SrBe₃O₄ (P-62c)
functional: r2SCAN
bulk modulus B: 148 GPa

GdCuMg₁₄Se₁₆ (Fmm2)
functional: r2SCAN
remark: the magnetic order is undecided
magnetic moment: 0.22 μB per atom

KNaGa₂O₄ (Pc), Zn_{Ga} defect
functional: the study of a defect (r²SCAN, against HSE06's band edges, with one trapped carrier's self-interaction removed)
formation energy of the dopant with the Fermi level at midgap: 0.63 eV

Ir₂PtGe₇ (I4/mmm), compare: mixture
functional: LDA
LDA equilibrium volume: 16.48 Å^3/atom
E_f (LDA): -0.262 eV atom⁻¹

Cu₂BeGeSe₄ (I-42m)
functional: r2SCAN
cell volume per atom: 20.3 Å^3/atom

RbCu₂TaS₄ (C2/m)
functional: r2SCAN
cell volume per atom: 21.6 Å^3/atom

Ba₇Nb₂O₁₂ (P2/c), (010) surface plane
functional: r2SCAN
surface energy: 0.63 J/m^2

SiB3 (Imma), interstitial H
functional: the study of a defect (r²SCAN, against HSE06's band edges)
E_form (mid-gap Fermi level, growth conditions favoring the defect): 1.42 eV